compound  system  method  remark  ΔE_elec (doublet − quartet) [eV]
gaseous TaMe⁻  quartet, anion of: methyltantalum  ωB97M-V//ωB97X-D3(BJ)  the doublet is spin-contaminated, so the true gap may differ much  0.54
gaseous RhOBr⁺  quartet, cation of: bromooxorhodium  ωB97M-V//ωB97X-D3(BJ)  the doublet is spin-contaminated, so the true gap may differ much; a ground state's spin is unsure  0.06
gaseous Fe(CO)3(NCMe)⁺  quartet, cation of: (acetonitrile)tricarbonyliron  PBE0-D3(BJ)//ωB97X-D3(BJ)  a ground state's spin is unsure  0.05
gaseous RhOI⁻  quartet, anion of: iodooxorhodium  r2SCAN-D4//ωB97X-D3(BJ)  the doublet is spin-contaminated, so the true gap may differ much  0.17
gaseous Ti(NH3)⁺  quartet, cation of: amminetitanium  ωB97M-V//ωB97X-D3(BJ)  the doublet is spin-contaminated, so the true gap may differ much  0.49
gaseous IrH⁺  quartet, cation of: iridium monohydride  ωB97M-V//ωB97X-D3(BJ)  the doublet is spin-contaminated, so the true gap may differ much  0.31
gaseous TiHCl⁻  quartet, anion of: chlorohydridotitanium  ωB97M-V//ωB97X-D3(BJ)  a ground state's spin is unsure  -0.10
gaseous RhClBr2⁻  quartet, anion of: dibromochlororhodium  ωB97M-V//ωB97X-D3(BJ)  a ground state's spin is unsure  0.04
gaseous ReS2  name: rhenium disulfide  B2GP-PLYP-D3(BJ)//ωB97X-D3(BJ)  the doublet is spin-contaminated, so the true gap may differ much  0.28
gaseous WF2⁻  quartet, anion of: tungsten difluoride  B2GP-PLYP-D3(BJ)//ωB97X-D3(BJ)  the doublet is spin-contaminated, so the true gap may differ much; a ground state's spin is unsure  0.18